DFT results

We ran harmonic transition-state theory on RPBE//rev-vdW-DF2 on Mo(CO)3* → Mo(CO)2* + CO* on the Mo/N-terminated β-Mo2N(001) surface (remark: the surface itself rearranges; the saddle has no imaginary mode on a rigid slab) and found that its log10 k_b (s⁻¹ per site, unit coverages) at 300 °C is 2.3.
We ran harmonic transition-state theory on optB88-vdW//rev-vdW-DF2 on the surface step SiI3OC(CH3)(CHC(CH3)(O))* → SiI2OC(CH3)(CHC(CH3)(O))* + I* on the Si-terminated NiSi2(111) surface (remark: the same calculation in rev-vdW-DF2 missed its lab check on barriers) and found that its log10 k_b (s⁻¹ per site, unit coverages) at 300 °C is -0.8 and its log₁₀ of the surface reaction probability per collision from the gas phase at 300 °C is 0.0.